Simulation summary

| crystal | system | theory | remark | result |
|---|---|---|---|---|
| otherwise H-covered 4H-SiC(000-1) with bilayer steps | reaction SiCl3CH3(g) → SiCl2CH3* + Cl* (dissociative adsorption) at two neighbouring atoms of a step's edge (bare Si and bare Si), 2.62 nm² cell | RPBE//r²SCAN+rVV10 | not checked against measurements; a structure isn't fully relaxed; its electronic state is in doubt | adsorption energy of the reactant before it reacts (negative values mean binding) 0.15 eV; reaction energy with the separated reactants as the zero of energy, to the product -1.54 eV |
| gaseous FeCl(CO)4 | name: tetracarbonylchloroiron | ωB97M-V//ωB97X-D3(BJ) | - | Fe 3d character of the orbital vacated on vertical ionization 65 %; Cl 3p character of the orbital vacated on vertical ionization 9 %; C 2p character of the orbital vacated on vertical ionization 9 %; C 2s character of the orbital vacated on vertical ionization 8 %; O 2p character of the orbital vacated on vertical ionization 4 %; √⟨r²⟩ of the orbital emptied upon vertical ionization 1.4 angstrom |
| gas-phase dissociative electron attachment e⁻ + WCl5(OiPr) → WCl5⁻ + OiPr | - | r²SCAN-D4//ωB97X-D3(BJ) | not checked against measurements | 0 K thermochemical threshold energy -0.04 eV |
| splitting of a free AsHBr molecule into neutral AsBr and H fragments | - | ωB97M-V//ωB97X-D3(BJ) | not checked against measurements | BDE at 0 K 2.75 eV |